{"formula": "amorphous SiO2 surface with an OH density of 4.1 nm⁻²", "case": "reaction O-H* + Ta(NtBu)(NMe2)3 → O-Ta(NtBu)(NMe2)2* + HNMe2 (Ta(NtBu)(NMe2)3 = (tert-butylimido)tris(dimethylamido)tantalum), 1.45 nm² periodic slab model", "xc": "optB88-vdW//r2SCAN+rVV10", "remark": "r2SCAN+rVV10 missed its lab check on barriers; a lower path may exist; one patch of a glass that a learned potential made; the saddle may be that of another motion; the slab has a lower form", "ΔE‡ (from the adsorbed state) [eV]": 0.12, "energy of the transition state with respect to the separated reactants [eV]": -1.59}
{"formula": "Si(100)-(2×1), with one Cl on each dimer atom", "case": "etch step (*Si)SiCl3 + *Si-Cl → *Si-*Si + SiCl4(g) (SiCl4 leaving, with a neighbour's Cl; once the site has reacted with 2 Cl2), 1.18 nm² cell", "xc": "HSE06-D3(BJ)//r2SCAN+rVV10", "remark": "r2SCAN+rVV10 missed its lab check on barriers; includes the strain of a crowded layer", "activation energy E_a [eV]": 0.50, "reverse activation energy from the adsorbed products [eV]": 1.02, "overall barrier height with desorption, max(E_j − E_i) for state j after state i [eV]": 0.50}
{"formula": "amorphous Si3N4 with 4.3 NH2 and 4.3 NH per nm², carrying the product of Mo(C6H6)2 → Mo(C6H6)* + C6H6", "case": "reaction Mo(C6H6)* + H2 → MoH(C6H6)* + H* (with that H on an atom that held the fragment, with further changes of bonds), 1.16 nm² periodic slab model", "xc": "r2SCAN+rVV10", "remark": "not checked against measurements; a lower path may exist; includes a rearrangement of the surface; its edge-sharing tetrahedra may be unusually reactive; one patch of a glass that a learned potential made; the adsorbed molecule has a nearly broken bond; the precursor's own reaction is doubtful; the slab has a lower form", "ΔE‡ (from the adsorbed state) [eV]": 1.50}
{"formula": "(0001)-oriented α-Al2O3 with a hydroxylated surface, 15.3 bridge-bonded OH per nm²", "case": "reaction O-H* + TaCl5 → O-TaCl4* + HCl (first ligand exchange), 1.37 nm² simulation cell", "xc": "HSE06-D3(BJ)//r2SCAN+rVV10", "remark": "r2SCAN+rVV10 missed its lab check on barriers; a lower path may exist", "activation barrier from an intermediate [eV]": 0.87, "E_TS − E(separated reactants) [eV]": -1.07, "reverse activation energy from an intermediate [eV]": 0.71, "overall kinetic barrier for reaction and desorption (largest cumulative climb between any state and a later one) [eV]": 0.90}
{"formula": "clean Si0.5Ge0.5(001)-2×1, strained to the lattice of Si (−2.0%)", "case": "reaction AsH3(g) → AsH2* + H* (dissociative adsorption; AsH2 goes to the Ge atom and H to the Si atom) at the two atoms of one dimer (bare Si and bare Ge), 2.36 nm² cell", "xc": "r2SCAN+rVV10", "remark": "this method missed its lab check on barriers; a higher saddle may lie on the way; one random arrangement of the alloy; the adsorbed state is at another site", "transition-state energy relative to the adsorbed state [eV]": 1.20}
{"formula": "amorphous HfO2 surface with an OH density of 6.7 nm⁻²", "case": "reaction C4H12NSi* + H2 → C4H13NSi + H* at a full inhibitor layer of bis(dimethylamino)dimethylsilane (bound by SiMe2(NMe2)2 + H* → SiC4H12N* + C2H7N; 1.7 per nm²), 1.19 nm² periodic slab model", "xc": "rev-vdW-DF2//r2SCAN+rVV10", "remark": "r2SCAN+rVV10 missed its lab check on layers' densities and losses; from a constrained structure, not a true saddle; one patch of a glass that a learned potential made", "ΔE‡ (from the adsorbed state) [eV]": 2.63, "energy of the transition state with respect to the separated reactants [eV]": 2.56}
{"formula": "bare Mo(110) surface", "case": "reaction Si(nPr)(OMe)3 → SiC5H13O2* + CH2O* + H* (in which further bonds part too; Si(nPr)(OMe)3 = trimethoxy(propyl)silane), 1.12 nm² periodic slab model", "xc": "rev-vdW-DF2//r2SCAN+rVV10", "remark": "r2SCAN+rVV10 missed its lab check on barriers; the adsorbed molecule has a nearly broken bond", "ΔE‡ (from the adsorbed state) [eV]": 0.41}
{"formula": "α-AlF3(01-12) at its fivefold site", "case": "ligand transfer F* + SiCl2(CH3)2 → Cl* + SiFCl(CH3)2, which hands Cl to a top Al atom (originally bonded to 5 F), 1.92 nm² cell", "xc": "RPBE//r2SCAN+rVV10", "remark": "r2SCAN+rVV10 missed its lab check on barriers", "ΔE‡ relative to the adsorbed state [eV]": 0.54, "E_TS − E_separated reactants [eV]": 0.64, "reverse activation energy from the adsorbed products [eV]": 0.20}
{"formula": "bare C54-TiSi2(001)", "case": "etch step HCl(g) → Cl (on 1 Ti) + H (on 1 Si and 1 Ti) (HCl breaking its H-Cl bond), in-plane supercell area: 1.57 nm2", "xc": "rev-vdW-DF2//r2SCAN+rVV10", "remark": "not checked against measurements; the surface is metastable, as it has a lower form", "ΔE‡ relative to the adsorbed state [eV]": 0.01, "E_TS − E_separated reactants [eV]": -0.50, "reverse barrier [eV]": 1.42}
{"formula": "otherwise H-passivated 4H-SiC(000-1) surface with bilayer-high steps", "case": "reaction CH3* + H* → CH2* + H2(g) (elimination from an adsorbed fragment; the group's H leaves with the other site's H, and its C atom bonds to that site) at an atom of a step's edge and a top atom bonded to it (Si-CH3 and C-H), 2.62 nm² simulation cell", "xc": "rev-vdW-DF2//r2SCAN+rVV10", "remark": "not checked against measurements", "reaction barrier [eV]": 4.36, "reverse activation energy from the adsorbed products [eV]": 1.35}
{"formula": "bare TiN(100) surface", "case": "reaction nPrCOOH → C4H7O2* + H* (by O-H scission, with the H going to the surface's N; nPrCOOH = butanoic acid), 1.16 nm² periodic slab model", "xc": "RPBE//r2SCAN+rVV10", "remark": "r2SCAN+rVV10 missed its lab check on barriers; the saddle may be that of another motion", "ΔE‡ (from the adsorbed state) [eV]": -0.04, "energy of the transition state with respect to the separated reactants [eV]": -0.13, "largest barrier from a minimum on the path itself [eV]": 0.13}
{"formula": "bare (10-10) surface of wurtzite ZnO", "case": "etch step *OH + *OH → *O + H2O(g) (H2O forming from OH and a neighbouring OH; once the site has reacted with 2 HCl), in-plane supercell area: 1.34 nm2", "xc": "RPBE//r2SCAN+rVV10", "remark": "not checked against measurements; the initial surface may have a lower form", "activation energy E_a [eV]": 1.72, "reverse activation energy from the adsorbed products [eV]": 0.87}
{"formula": "hydroxylated m-ZrO2(-111) with 4.5 bridging OH/nm²", "case": "reaction O-H* + HfCpCl3 → O-HfCl3* + CpH (HfCpCl3 = trichloro(cyclopentadienyl)hafnium), 1.33 nm² periodic slab model", "xc": "rev-vdW-DF2//r2SCAN+rVV10", "remark": "r2SCAN+rVV10 missed its lab check on barriers; a higher saddle may lie on the way; includes a rearrangement of the surface", "ΔE‡ (from the adsorbed state) [eV]": 0.99}
{"formula": "amorphous Ta2O5 surface with an OH density of 4.7 nm⁻²", "case": "reaction O-H* + MoCl5 → O-MoCl4* + HCl at a full inhibitor layer of aniline (bound by aniline + OH* → C6H6N* + H2O; 3.9 per nm²), less one molecule per cell,, 1.27 nm² periodic slab model", "xc": "optB88-vdW//r2SCAN+rVV10", "remark": "not checked against measurements; one patch of a glass that a learned potential made; the adsorbed precursor is ionized, so this holds only at about one per cell; the slab has a lower form", "ΔE‡ (from the adsorbed state) [eV]": 0.85}
{"formula": "germanium (100)-(2×1) with a single chlorine on each dimer atom", "case": "etch step (*Ge)GeCl3 → *GeCl + GeCl2(g) (GeCl2 leaving; once the site has reacted with 2 HCl), in-plane supercell area: 1.28 nm2", "xc": "HSE06-D3(BJ)//r2SCAN+rVV10", "remark": "r2SCAN+rVV10 missed its lab check on barriers; includes the strain of a crowded layer", "activation energy E_a [eV]": 1.06, "reverse activation energy from the adsorbed products [eV]": 0.87}
{"formula": "bare Co(0001) surface", "case": "reaction Zr(NMe2)4 → C8H23N4Zr* + H* (by C-H scission; Zr(NMe2)4 = tetrakis(dimethylamido)zirconium), 0.84 nm² periodic slab model", "xc": "r2SCAN+rVV10", "remark": "this method missed its lab check on barriers; crowded by its periodic images", "ΔE‡ (from the adsorbed state) [eV]": 0.63, "energy of the transition state with respect to the separated reactants [eV]": -2.13}
{"formula": "AlN(0001), with NH2 on three in four of the top Al atoms and NH3 on the rest", "case": "reaction RuCpEt(CO)2 → Ru(C5H5)Et(CO)* + CO (RuCpEt(CO)2 = dicarbonyl(cyclopentadienyl)(ethyl)ruthenium), 1.00 nm² cell", "xc": "HSE06-D3(BJ)//r2SCAN+rVV10", "remark": "r2SCAN+rVV10 missed its lab check on barriers; a lower path may exist; the polar slab has an unscreened field", "ΔE‡ (from the adsorbed state) [eV]": 2.18, "energy of the transition state with respect to the separated reactants [eV]": 1.53}